First-principles data

NbRh2 in P63/mmc
functional: SevenNet-0 (machine-learned potential)
cell volume per atom: 15.6 Å^3/atom

GaVF6 in #148, (0001) biaxial strain, ε = +2.25%
functional: LDA+U
magnetization M: 0.25 μB/atom

Zn4AgInY6 in #139
functional: hybrid DFT (HSE06)
remark: without LO-TO splitting
ω_max(Γ): 176 1/cm

WO2 in #225, under an applied pressure of 10 GPa
functional: MS2
density of states within about 0.2 eV of the Fermi energy: 1.436 states/eV per atom
average Fermi velocity: 2.059 10⁵ m/s

cubic ZrMnF6 in #225, +1% (001) biaxial strain, out-of-plane dimension fixed
functional: DFT-PBEsol
largest local spin magnetic moment μ_spin: 4.365 μ_B
energy relative to the unstrained structure: 2.029 meV atom⁻¹
mean in-plane stress σ∥ (positive = tensile): 1.813 GPa

BiZr2AsSe2 in #8
functional: DFT-PBEsol
cell volume per atom: 21.8 Å^3/atom

Na2AcLuSe4 in P2/m
functional: mTASK
directional harmonic mean hole mass ⟨1/mh*⟩⁻¹: 0.698 m_e

Cu3Si4 in #139
functional: DFT (r2SCAN)
density of states within about 0.2 eV of the Fermi energy: 0.349 states/eV per atom

CoAlSb in F-43m
functional: SevenNet-l3i5 (machine-learned potential)
cell volume per atom: 17.1 Å^3/atom

Sn2GeSi in #25, (001) biaxial strain, ε = -0.75%
functional: r2SCAN-L
density of states within about 0.2 eV of the Fermi energy: 0.043 states/eV per atom

Al2GaScN4 in #111, (001) biaxial strain, ε = +1.5%
functional: DFT-PBEsol
lowest zone-center optical phonon frequency (negative if imaginary): 203.7 1/cm
mean κ_lat (T = 300 K): 61.64 W/(m K)
in-plane (⊥ c) lattice thermal conductivity at room temperature: 62.35 W/(m K)
c-axis lattice thermal conductivity at room temperature: 60.22 W/(m K)
mean phonon thermal conductivity κph at room temperature, excluding phonon-isotope scattering: 63.02 W/(m K)

monoclinic Ga2Se3, (001) biaxial strain, ε = -0.8%
functional: DD-r2SCANH
calculated smallest direct gap: 2.450 eV
experimental value: unstrained Ga2Se3 (β, Cc): band gap 1.98 eV (300 K, electrical)